DFT results

- Ti3In in Pm-3n: r2SCAN mean density of states in a window of roughly ±0.4 eV centred on EF 1.343 states/eV per atom
- tetragonal Cu2 Si4 Ti1 Zr1 in P4mm, neutral interstitial silicon, 32-site supercell: HSE06 mean density of states in a window of roughly ±0.4 eV centred on EF 0.172 states/eV per atom
- tetragonal Ba2 Bi1 N1 Sr1 in P4/mmm, neutral interstitial lithium atom, 30-site supercell: r2SCAN maximum change in position of a host atom 0.670 Å
- monoclinic Hf1 Li2 N6 Zr3 in Cm: r2SCAN calculated density 6.474 g/cm3, mean NN distance 2.186 Å, lattice parameter along the a axis 16.48 Å, b lattice parameter 3.242 Å, c 5.618 Å, β angle of the conventional unit cell 109.9 °
- GaAl2BN4 in I-4, (100) surface, 8.5 Å film: HSE06 (remark: doubtful: a missing or small moment may come from starting with too little spin, or none) calculated band-gap energy 0.47 eV
- Ba3Pb5Si4O16 in Pm: WC calculated band-gap energy 3.25 eV
- tetragonal B1 C4 Cs1 N4 in I41/a, neutral nitrogen antisite on the boron site, 40 atoms per supercell, pure elements as reference: TM (remark: doubtful: it includes the strain energy of another functional's geometry) E_f 2.71 eV
- cubic Co1 Mn3 in Pm-3m: LDA (remark: doubtful) mean density of states in a window of roughly ±0.4 eV centred on EF 1.393 states/eV per atom
- rhombohedral Au1 Ni2 Sn4 in R-3m, neutral interstitial nickel, 28 atoms per supercell, pure elements as reference: LDA (remark: doubtful: it includes the strain energy of another functional's geometry) E_f -0.11 eV
- Y2Pd6B in R-3m, (0001) surface, 4.6 Å film: r2SCAN work function Φ 4.17 eV
- rhombohedral Cd1 Cl2 in R-3m, two-dimensional structure, layer count 3: r2SCAN+D3(BJ) E_vac − E_CBM 3.98 eV
- Sn2Ge5Si5 in P-4m2, neutral Cu interstitial, 48-atom cell: HSE06 calculated largest gap near EF 0.241 eV, calculated E_LUMO − E_HOMO 0.000 eV
- NiAl4 in I4/mmm, (110) surface, 3.9 Å film: HISS work function Φ 4.55 eV
- rhombohedral Nb5 Ta2(0001) in R-3m, 19.9 Å thick: r2SCAN E_surf 2.86 J/m²
- monoclinic Pd1 Pt1 Se3 Te1 in Pc: r2SCAN (remark: doubtful: it includes the strain energy of another functional's geometry) enthalpy of formation -0.29 eV atom⁻¹
- cubic Mn4 Mo1 Ti1 in F-43m: rSCAN mean density of states in a window of roughly ±0.4 eV centred on EF 1.365 states/eV per atom